DFT results

Compound & Theory & Thermal ionisation energy of the first trapped electron [eV] & Lattice relaxation energy for the first electron [eV] & U value of the defect [eV] & E$_B$ [eV] \\
\hline
three-coordinated O vacancy next to Nb and Sr dopants in HfO$_2$ (Δμ(O) = −1 eV) & VASP (HSE06 single points, Freysoldt) & 2.42 & 1.12 & 0.651 & 2.28 \\